formula & space group & case & method & surface energy per unit area [J/m2] \\
\hline
BaSiN$_{2}$ (041) & #64 & outermost layer Ba, subsurface N and SiN & r²SCAN & 0.90 \\
Mn$_{2}$Al$_{13}$ (011) & #2 & outermost layer Al, subsurface 2 Al & r²SCAN & 1.26 \\
LaPdAs$_{2}$ (001) & #63 & outermost layer LaPdAs$_{2}$, subsurface LaPdAs$_{2}$ & r²SCAN & 0.58 \\
Tb$_{7}$FeI$_{12}$ (10$\bar{1}$0) & #148 & outermost layer I, subsurface I, I, Tb, I, Tb, I, I, Tb and TbFe & r²SCAN+rVV10 & 0.25 \\
RbLaF4 & Pnma & (001) surface, ending in Rb over F & r²SCAN & 0.38 \\
ZrCrSi (100) & #62 & outermost layer Zr, subsurface Cr & r²SCAN & 2.46 \\
Al2V4O9 & C2/c & (001) surface, ending in V over 3 O & r²SCAN+U & 1.55 \\
BaPtAuAl5 & Imm2 & (100) surface, ending in BaPtAuAl5 over BaPtAuAl5 & r²SCAN & 1.13 \\